formula	symmetry	case	functional	remark	result
bare wurtzite ZnO(10-10)	-	ordered monolayer of the carboxylic acid C12H24O3 (R-COOH → RCOO* + H*, R = 11-hydroxyundecyl, H* on a surface anion), 3.98 molecules per nm², 2 per cell	optB88-vdW on rev-vdW-DF2 geometries	not checked against measurements	monolayer formation energy per molecule from the uncoated substrate and the vapor (negative values favorable) -3.46 eV
amorphous mixed oxide of indium, gallium and zinc in the atomic proportions 2:1:3	-	H atom (of a hydroxyl; nearest O at 0.964 and 2.39 Å; its O has In at 2.16 Å (which has 6 O), In at 2.22 Å (5 O), Zn at 2.28 Å (5 O)) at interstitial H (charge +1; as a hydroxyl; nearest metals In at 2.7 Å, In at 2.8 Å, Zn at 2.8 Å, Zn at 2.8 Å and Ga at 3.1 Å)	HSE06 on r²SCAN geometries	such values missed their lab check, which had only other elements; a learned potential made the glass; includes a lasting rearrangement of the glass	C_Q (e²qQ/h) of ²H 0.309 MHz; asymmetry parameter of the nuclear quadrupole interaction 0.03
an extra N atom in amorphous Ta75Si25	-	in one cell, at the most stable site, with nearby atoms Ta 2.09, Ta 2.11, Ta 2.17, Ta 2.18, Ta 2.26, Ta 2.26 Å away, without zero-point energy	r2SCAN meta-GGA	not checked against measurements; a learned potential made the glass	solution energy per atom at the most stable site relative to N2 gas -2.85 eV
hydroxylated hexagonal La2O3(0001), with 10.0 OH per nm²	-	adsorbed product of the step O-H* + AlEt3 → O-AlEt2* + C2H6, coverage 0.83 per nm²	r²SCAN on r²SCAN+rVV10 geometries	one of several forms of this termination; the surface is metastable, as it has a lower form; the product may have lower forms	vacuum level with the adsorbate relative to that of the adsorbate-free surface 0.52 eV
hydroxylated monoclinic ZrO2(-111), with 4.5 bridging OH per nm²	-	surface O atom (bonded to 3 Zr, and to Al of the adsorbate; 0.8 Å below the adsorbate-free surface's top heavy atom) beside intact adsorbed AlCl3, coverage 0.75 per nm²	r²SCAN on r²SCAN+rVV10 geometries	a bond of the surface opens	ground-state QTAIM charge of O -1.46 e; Bader atomic charge q(O) in the core-hole final state, hole charge counted -0.89 e
amorphous In-Zn-O with In:Zn = 5:1	-	In atom (bonded to 6 O at 2.06 to 2.46 Å), defect-free, melt-quenched sample 3	HSE06 on r²SCAN geometries	such values missed their lab check, which had only other elements; a learned potential made the glass	¹¹⁵In NMR quadrupolar coupling parameter C_Q 308 MHz
slab model of the orthorhombic Pca21 Hf0.5Zr0.5O2 (010) surface (free-standing, 6 cation layers)	-	c-axis polar, Hf and Zr planes alternating, 2×1 supercell, no adsorbates, 1 Sr replacing Hf plus 1 O vacancy per 53 Å² cell, dopants in the mid-film layers	r²SCAN on r²SCAN+rVV10 geometries	not checked against measurements; includes a lasting rearrangement of the host; includes a rearrangement of a face	dopant formation energy with rock-salt SrO as source and monoclinic HfO2 as sink -0.017 eV per Sr; absolute change on doping in the vacuum-level difference between the two faces 1.29 eV
clean 2×1-reconstructed Si(001) surface	-	band of the Ge-H stretch of GeH2 bonded to C and Si (the higher in wavenumber of 2 such; one mode per cell) at the reacting site after the step GeH3CH3(g) → GeH2CH3* + H* (at the two atoms of one dimer (bare Si and bare Si)), 2.4 nm² per periodic cell	GGA-PBEsol	the product may have lower forms	harmonic normal-mode frequency 2067 cm⁻¹
otherwise hydrogen-covered, 2×1-reconstructed (001) surface of silicon	-	reaction GeCl3* + H* → GeCl2* + HCl(g) (elimination from an adsorbed fragment; the group's Cl leaves with the other site's H) at neighbouring atoms of two dimers in one row (Ge-GeCl3 and Ge-H), A_cell = 2.36 nm²	HSE06-D3(BJ)//r²SCAN+rVV10	not checked against measurements; the path's product lies well above the lowest	reaction energy ΔE with the products at infinite separation 2.41 eV; surface reaction energy before desorption of the gaseous product 2.14 eV; energy change on desorption of the product molecule (adsorbed → gas) 0.27 eV
MgZnO2	Pmc21	B on Mg's site, an ordered alloy	HSE06 + a hydrogenic model with r²SCAN's band mass	the host's gap may be too narrow; this method missed its lab check	trap level Et − Ev (+/0) 3.78 eV; trap depth Ec − Et (+/0) 0.08 eV
Pd in place of one Ti atom 0.4 Å below the Si/Ti-terminated TiSi(210) surface	-	axes b < c < a	BEEF-vdW on rescaled rev-vdW-DF2 geometries	the same calculation in rev-vdW-DF2 missed its lab check on pure metals	reaction energy ΔE for host + Pd(s) → Pd-substituted host + Ti(s) 0.27 eV; segregation energy relative to the equivalent site 5.1 Å below the surface (negative if this site is favored) -1.49 eV
Sb_Ta substitutional defect in amorphous Cu50Ta50	-	mean across local environments, one per site	RPBE on r²SCAN geometries	not checked against measurements; a learned potential made the glass; only 2 sites gave a value; sites were chosen for an easy hop of the host's atom	binding energy to a neighboring Ta vacancy (positive = attractive) 0.32 eV; vacancy-mediated migration barrier into an adjacent Ta vacancy 0.33 eV
rock-salt AlN co-doped with 12.5 at.% Mg and 12.5 at.% Zr (cation basis)	-	zero stress, one Al36Mg6Zr6N48 special quasirandom structure (SQS)	HSE06 on r²SCAN+rVV10 geometries	not checked against measurements	ΔE_VBM with respect to the wurtzite phase (aligned at anion sites) 0.14 eV; CBO with respect to the wurtzite phase (anion-aligned, positive if higher than in wurtzite) -0.27 eV
clean TiC(100) surface with an adsorbed Re_2 cluster	-	lowest-lying isomer found, unreacted with the support	RPBE	the same calculation in r2SCAN+rVV10 missed its lab check	average adatom–adatom binding energy per atom of the cluster, isolated-adatom reference (positive = attractive) 0.39 eV; energy required to detach a single atom from the cluster onto the bare surface as an isolated adatom 0.78 eV; formation energy per atom with respect to bulk metal 2.67 eV; cohesive energy per atom of the adsorbed cluster, including its bonding to the surface, vs. free atoms (positive = bound) 4.37 eV
porous methylated silica glass (SiCOH) containing two CH3 groups per three Si (modeled by Si27C18O45H54)	-	reaction Si-O + H2S → Si-SH + H-O of one molecule with one Si-O bond, pre-reactive complex, one typical scissile bond (1.62 Å), attack at Si bearing 3 O and 1 C, leaving-group O attached to 2 Si, angle at O of 141°	r²SCAN+rVV10	the glass is a bond-switching model	separation between the Si under attack and the departing O 1.62 Å; Si–S_mol distance at the attacked Si 4.75 Å; S(molecule)–H(transferred) distance 1.34 Å; distance between the leaving O and the transferred H 2.74 Å
non-crystalline ZrSiO4	-	reaction Zr-O + NH3 → Zr-NH2 + H-O of one molecule with one Zr-O bond, one representative scissile bond (2.24 Å), attacked Zr centre bound to 6 O, leaving-group O bound to 1 Si and 2 Zr at 106° and 129° to the scissile bond	transition-state theory on r²SCAN+rVV10	not checked against measurements; a learned potential made the glass; other bonds change too; the search is unsure in glasses with a metal; includes the molecule's move from another atom, where it may react more easily; the attacked bond doesn't fully break; no tunnelling or back reaction	lg k at 400 °C (rate constant k in s⁻¹, reactant molecule already beside the bond) -14.5; lg k at 900 °C (rate constant k in s⁻¹, reactant molecule already beside the bond) -3.3